Calculated properties

- gaseous GeH2(NHMe2), name: (dimethylamine)dihydridogermanium: binary-encounter-Bethe (BEB) theory on G0W0 levels//ωB97X-D3(BJ) (remark: not checked against measurements) electron energy at the ionization cross section maximum 63 eV
- gaseous GeI4, name: germanium tetraiodide: binary-encounter-Bethe (BEB) theory on G0W0 levels//ωB97X-D3(BJ) (remark: not checked against measurements) electron energy at the ionization cross section maximum 52 eV
- gaseous ZnMeEt, name: ethyl(methyl)zinc: binary-encounter-Bethe (BEB) theory on G0W0 levels//ωB97X-D3(BJ) (remark: not checked against measurements) electron energy at the ionization cross section maximum 77 eV
- gaseous SnMe(NMe2)3, name: tris(dimethylamido)(methyl)tin: binary-encounter-Bethe (BEB) theory on G0W0 levels//ωB97X-D3(BJ) (remark: not checked against measurements) electron energy at the ionization cross section maximum 71 eV
- gaseous GeClI3, name: chlorotriiodogermane: binary-encounter-Bethe (BEB) theory on G0W0 levels//ωB97X-D3(BJ) (remark: not checked against measurements) electron energy at the ionization cross section maximum 56 eV
- gaseous Mg(NEtMe)2, name: bis(ethylmethylamido)magnesium: binary-encounter-Bethe (BEB) theory on G0W0 levels//ωB97X-D3(BJ) (remark: not checked against measurements) electron energy at the ionization cross section maximum 70 eV
- gaseous ZnMe2(thf), name: dimethyl(tetrahydrofuran)zinc: binary-encounter-Bethe (BEB) theory on G0W0 levels//ωB97X-D3(BJ) (remark: not checked against measurements) electron energy at the ionization cross section maximum 80 eV
- gaseous AlCpMe2, name: (cyclopentadienyl)dimethylaluminium: binary-encounter-Bethe (BEB) theory on G0W0 levels//ωB97X-D3(BJ) (remark: not checked against measurements) electron energy at the ionization cross section maximum 68 eV
- gaseous Se(OEt)2, name: diethoxoselenium: binary-encounter-Bethe (BEB) theory on G0W0 levels//ωB97X-D3(BJ) (remark: not checked against measurements) electron energy at the ionization cross section maximum 76 eV
- gaseous PH2(SH), name: (sulfanyl)phosphine: binary-encounter-Bethe (BEB) theory on G0W0 levels//ωB97X-D3(BJ) (remark: not checked against measurements) electron energy at the ionization cross section maximum 60 eV
- gaseous Al(NMe2), name: (dimethylamido)aluminium: binary-encounter-Bethe (BEB) theory on G0W0 levels//ωB97X-D3(BJ) (remark: not checked against measurements) electron energy at the ionization cross section maximum 64 eV
- gaseous SnO2, name: tin dioxide: binary-encounter-Bethe (BEB) theory on G0W0 levels//ωB97X-D3(BJ) (remark: not checked against measurements) electron energy at the ionization cross section maximum 78 eV